First-principles data

## SrLa2S2F4 in I4/mmm, no. 139
r2SCAN meta-GGA results
ρ: 5.15 g/cm3
E_hull (compound itself excluded from the hull): 1 meV/atom
cohesive energy per atom: 5.84 eV per atom

## CaYPd2 in P1, no. 1
r2SCAN meta-GGA results
ρ: 6.06 g/cm3
cohesive energy per atom: 4.35 eV per atom
total DOS at the Fermi energy: 0.368 per eV per atom

## SrTbAl4 in Pmma, no. 51
r2SCAN meta-GGA results
ρ: 4.54 g/cm3
E_hull (compound itself excluded from the hull): 25 meV/atom
total DOS at the Fermi energy: 0.44 per eV per atom

## CsRbS2 in Pmmn
r2SCAN+rVV10 results
ρ: 3.01 g/cm3
E_hull (compound itself excluded from the hull): 15 meV/atom
cohesive energy per atom: 3.04 eV per atom

## LaPt2Ge2 in P4/nmm
r2SCAN meta-GGA results
ρ: 11.50 g/cm3
E_hull (compound itself excluded from the hull): 12 meV/atom
cohesive energy per atom: 5.64 eV per atom
total DOS at the Fermi energy: 0.53 per eV per atom

## LuMg3 in I-43m, no. 217
r2SCAN meta-GGA results
ρ: 4.21 g/cm3
E_hull (compound itself excluded from the hull): 60 meV/atom
cohesive energy per atom: 2.34 eV per atom
total DOS at the Fermi energy: 0.57 per eV per atom

## YMgNi4 in F-43m, no. 216
r2SCAN meta-GGA results
ρ: 6.90 g/cm3
E_hull (compound itself excluded from the hull): -41 meV/atom
cohesive energy per atom: 4.41 eV per atom
total DOS at the Fermi energy: 0.60 per eV per atom

## MgCo6P4 in P-6m2, no. 187
r2SCAN meta-GGA results
ρ: 6.79 g/cm3
cohesive energy per atom: 4.50 eV per atom
total DOS at the Fermi energy: 0.40 per eV per atom

## ScPS in Pnma, no. 62
r2SCAN meta-GGA results
ρ: 3.55 g/cm3
cohesive energy per atom: 5.03 eV per atom
total DOS at the Fermi energy: 0.01 per eV per atom

## NaGdO2 in I41/amd
r2SCAN meta-GGA results
ρ: 6.22 g/cm3
E_hull (compound itself excluded from the hull): -117 meV/atom
cohesive energy per atom: 5.65 eV per atom

## ordered SnSe0.5S0.5 in P21/m, no. 11
rev-vdW-DF2 results
ρ: 5.56 g/cm3
E_hull (compound itself excluded from the hull): 6 meV/atom

## KBa2VO5 in Cc, no. 9
r2SCAN meta-GGA results
ρ: 4.71 g/cm3
cohesive energy per atom: 5.46 eV per atom